{"formula": "amorphous LaAlO₃", "case": "Au interstitial (Auᵢ)", "xc": "DFT-HSE06", "remark": "this method failed its lab check; a learned potential made the glass; the carrier often lies away from the defect", "standard deviation over sites of the transition level above valence band (+3/+2) [eV]": 0.27, "standard deviation over sites of the transition level above valence band (+3/+1) [eV]": 0.12}